Task: estimate the ωB97M-V//ωB97X-D3(BJ) result for gaseous BMe2(OPh) (name: dimethyl(phenoxy)borane).
Answer: C 2p component of the MO emptied upon vertical ionization 86 %, O 2p component of the MO emptied upon vertical ionization 11 % and rms radius of the hole orbital for vertical ionization 1.9 Å